First-principles data

tetragonal Zn2NiFe [P4/mmm] by PBEsol+SOC => total magnetic moment per atom 0.56 μ_B/atom